Calculated properties

RPA, on RPBE's structures run on Zr3GaN [Cmcm], (001) surface finished: CO adsorption energy (RPA) = -2.54 eV
r²SCAN run on orthorhombic GeIrNd [Pnma, no. 62] finished: volume = 20 A^3/atom
r²SCAN run on tetragonal Ba₃Np₂O₇ [I4/mmm, no. 139] finished: crystal density = 7.55 g/cm^3, formation energy with respect to competing phases = 24 meV/atom, cohesive energy = 6.19 eV/atom
HSE run on zircon-type AsO₄Sc finished: calculated direct gap E_g^dir = 6.00 eV